Task: estimate the SOGGA result for a Te atom occupying a S lattice site in Y$_4$SnN$_2$S (No. 187) (1 in 4) (remark: doubtful: it includes the strain energy of another functional's geometry).
Answer: energy of substitution 2.6 eV